Calculated properties

We ran r2SCAN on the point defect Al_i in β-Ga2O3 (charge +3) and found that its d(Al–O) for the 5th–6th nearest O atoms is 2.15 Å, its radial spring constant between aluminum and the 5th to 6th closest oxygen atoms is -2.1 eV/Å², its nearest-neighbor Al–Ga distance is 2.50 Å and its bond-stretching force constant k between Al and its nearest Ga neighbor is 8.0 eV/Å².